Computed values

Task: estimate the DFT (LDA) result for In6NSb2PAs2 (space group Cm) (remark: doubtful: it includes the strain energy of another functional's geometry).
Answer: alloy formation enthalpy from the Cm parent compounds In$_{6}$NP$_{3}$As$_{2}$ and In$_{6}$NSb$_{3}$As$_{2}$ 7.017 meV/atom